Within HSE06-D3(BJ)//r2SCAN+rVV10, B2H6 adsorbed on amorphous Si$_3$N$_4$ film surface with NH$_2$ and NH site densities of 4.3 and 4.3 nm⁻², respectively (1.16 nm² cell) (remark: not checked against measurements; one patch of a glass that a learned potential made; the slab has a lower form) is found to have an adsorption energy for molecular (undissociated) adsorption, negative if favourable of -0.45 eV.

Within r2SCAN+rVV10, H2 adsorbed on OH-terminated a-SiO$_2$ (4.1 groups/nm²) following O–H* + Mo[N(CH3)2]4(g) → O–Mo[N(CH3)2]3* + HN(CH3)2(g) (1.45 nm² cell) (remark: not checked against measurements; one patch of a glass that a learned potential made; the adsorbed molecule has a nearly broken bond; the slab has a lower form) is found to have an adsorption energy for molecular (undissociated) adsorption, negative if favourable of -0.18 eV.

RuO4 adsorbed on a full inhibitor layer of benzotriazole (bound by benzotriazole → C6H5N3*; 1.9 per nm²) on bare ruthenium(0001) (1.57 nm² cell) was studied in optB88-vdW//r2SCAN+rVV10 (remark: not checked against measurements), where its adsorption energy for molecular (undissociated) adsorption, negative if favourable equals -3.67 eV.

Pyridine adsorbed on amorphous HfO$_2$ with 6.7 OH/nm² (1.19 nm² cell) was studied in optB88-vdW//r2SCAN+rVV10 (remark: not checked against measurements; one patch of a glass that a learned potential made), where its adsorption energy for molecular (undissociated) adsorption, negative if favourable equals -1.40 eV.

Within rev-vdW-DF2//r2SCAN+rVV10, trichloro(cyclopentadienyl)hafnium adsorbed on a full inhibitor layer of acetic acid (bound by AcOH → C2H3O2* + ½ H2; 7.4 per nm²), less one molecule per cell, on bare tungsten(110) (1.48 nm² cell) (remark: not checked against measurements; a better pose may have been missed) is found to have an adsorption energy for molecular (undissociated) adsorption, negative if favourable of -0.35 eV.